Computed values

With r²SCAN on HSE06 geometries, we obtain for $\mathrm{Tc_{Si}}$ in 4H-silicon carbide (4H polytype, charge +1, spin 1, on the quasi-cubic site of Si, about C3v symmetry, nucleus: Tc with 4 C at 1.97 to 1.99 Å, part of the defect and with the most spin) (remark: not checked against measurements) a quadrupole coupling eQVzz/h of ⁹⁹Tc of -6.89 MHz. Calculations on Tc on Zr's site in monoclinic ZrO2 in P21/c (charge -3, spin 1, about C1 symmetry, nucleus: Tc with 4 O at 1.98 to 2.13 Å and 2 Zr at 2.71 to 2.75 Å, part of the defect and with the most spin) with DFT-HSE06 (remark: not checked against measurements; this charge is never the stable one; the ground state is unsure) yield a quadrupole coupling eQVzz/h of ⁹⁹Tc of -27.2 MHz and a field-gradient asymmetry η of 0.36. With DD-PBE0 on HSE06 geometries, we obtain for a technetium substitutional on gallium in monoclinic ZnGaInO4 in P2/m (Ga and Zn ordered in rows, charge +1, spin 3/2, about Cs symmetry, nucleus: Tc with 5 O at 1.89 to 2.09 Å, part of the defect and with the most spin) (remark: not checked against measurements) a quadrupole coupling eQVzz/h of ⁹⁹Tc of -53.4 MHz. With PBEsol on HSE06 geometries, we obtain for $\mathrm{Tc_{Ti}}$ in rutile titanium dioxide (charge 0, spin 3/2, about D2h symmetry, nucleus: Tc with 6 O at 1.99 to 2.00 Å, part of the defect and with the most spin) (remark: not checked against measurements) a quadrupole coupling eQVzz/h of ⁹⁹Tc of -6.18 MHz.